First-principles data

1. AsBiCa2OSr2 in I4mm, tetragonal: r2SCAN median energy of the optical transitions 4.117 eV
2. C2CuN3 in Cmcm, orthorhombic: r2SCAN+D3(BJ) median energy of the optical transitions 5.558 eV
3. BaO4Sr in C2/m, monoclinic, at 12 GPa: PBEsol median energy of the optical transitions 9.942 eV
4. AuS2Sb in Pnma, orthorhombic, at 3 GPa: r2SCAN median energy of the optical transitions 3.299 eV
5. Ag4C4N4STe3 in Pm, monoclinic, +3% biaxial strain in the (001) plane: Hartree-Fock median energy of the optical transitions 13.06 eV
6. F2TeTh in Pmmn, orthorhombic: SCAN+rVV10 median energy of the optical transitions 4.955 eV
7. BeCaO2 in I-42d, tetragonal, +1.5% biaxial strain in the (001) plane: r2SCAN median energy of the optical transitions 10.02 eV, energy relative to the unstrained cell 3.589 meV/atom, mean in-plane stress, positive in tension 3.994 GPa
8. HfO8Si2Zr in P-42m, tetragonal, on the lattice of HfZrTi2O8: r2SCAN median energy of the optical transitions 8.900 eV
9. Al2F3 in C2/m, monoclinic, on the lattice of In2F3: r2SCAN median energy of the optical transitions 1.452 eV
10. Al2B6N5P3 in P3m1, +2% uniaxial strain along [1-100], other dimensions held: TM median energy of the optical transitions 7.037 eV
11. AsO8VY2 in I-4, tetragonal: r2SCAN median energy of the optical transitions 8.408 eV
12. Ba3MoO6 in C2/m, monoclinic: r2SCAN median energy of the optical transitions 7.617 eV
13. MoO12W3 in I4mm, tetragonal, +1.2% uniaxial strain along [100]: PBEsol median energy of the optical transitions 4.141 eV, energy relative to the unstrained cell 2.811 meV/atom, uniaxial stress, positive in tension 5.590 GPa
14. N in C2221, orthorhombic, at 0.5 GPa: r2SCAN+D3(BJ) median energy of the optical transitions 11.89 eV
15. Ba3Lu2Se6 in I4/mmm: PBEsol median energy of the optical transitions 4.871 eV
16. Ca3In2O6 in I4/mmm, tetragonal, at 12 GPa: r2SCAN-L median energy of the optical transitions 7.803 eV